Computed values

We ran r²SCAN on rhombohedral Ca2O8Pd3 in R-3m and found that its mean atomic volume is 13 Å^3/atom. When the AlAs0.1875Sb0.8125/Al0.0625Ga0.9375Sb heterojunction, (001) orientation, at the in-plane lattice constant of GaSb is calculated with HSE06 with spin–orbit coupling, the band offset CBM(Al0.0625Ga0.9375Sb) − CBM(AlAs0.1875Sb0.8125) is -0.293 eV, the band offset VBM(AlAs0.1875Sb0.8125) − VBM(Al0.0625Ga0.9375Sb) is -0.507 eV, the calculated Eg(AlAs0.1875Sb0.8125) is 1.44 eV and the calculated Eg(Al0.0625Ga0.9375Sb) is 0.640 eV. We ran r2SCAN+rVV10 on Pnnm In4Se3(100) on P4/nmm NdOBr(001), fit 2 and found that its work of separation is 0.313 J m-2, its shortest film–substrate distance is 3.11 Å and its interface dipole (ID) is 0.269 eV. We ran r²SCAN on hexagonal Rh2SiY in P6_3/mmc and found that its crystallographic density Dx is 8.11 g/cm³, its decomposition energy ΔEd (compound minus competing phases) is 21 meV/atom, its cohesive energy of the solid is 5.99 eV atom⁻¹ and its D(EF) is 0.34 per eV per atom. When a VN (100) (Fm-3m)/SnTe (100) (Fm-3m) junction is calculated with r2SCAN+rVV10, the shortest film–substrate distance is 3.04 Å and the interface dipole (ID) is -0.301 eV. We ran r2SCAN+rVV10 on the Cr (110)/CaTiO3 (100) interface and found that its separation between the metal and substrate slabs is 1.48 Å. We ran r2SCAN+rVV10 on a Cd (0001) (P6_3/mmc)/Na2O (111) (Fm-3m) junction (remark: this method failed a lab check: work of separation) and found that its work of separation is 0.508 J m-2. When Pmmn Ag3Sn(001) on I-42d AgAlTe2(110) is calculated with r2SCAN+rVV10 with HSE06 band edges (remark: this method failed a lab check: a barrier's change between two metals on one substrate), the Schottky barrier Φn is 1.15 eV and the Schottky barrier Φp is 0.808 eV. When LaInO in P4/nmm is calculated with r²SCAN (remark: the crystal is unstable), the energy liberated by reaction with solid Al is 1.45 eV per Al atom. When P4mm BaTiO3(100) on Cmcm Sr3Sn2O7(100) is calculated with r2SCAN+rVV10 with HSE06 band edges, the band offset VBM(BaTiO3) − VBM(Sr3Sn2O7) is 0.480 eV and the band offset CBM(BaTiO3) − CBM(Sr3Sn2O7) is -0.366 eV. When V3Si on InAs (100) is calculated with r²SCAN, the areal energy density of the interface is 1.04 J m-2. We ran r²SCAN on Pt on InAs (100) and found that its areal energy density of the interface is 0.0331 J m-2.